We ran DFT (r2SCAN) on a (0001)-oriented surface of Gd₅Si₃O₁₂N [#176] (remark: may be polar) and found that its surface energy σ is 1.6 J/m^2. We ran hybrid DFT (HSE06) on Cd2SnGeP4 [I-4] and found that its calculated smallest direct gap is 1.40 eV.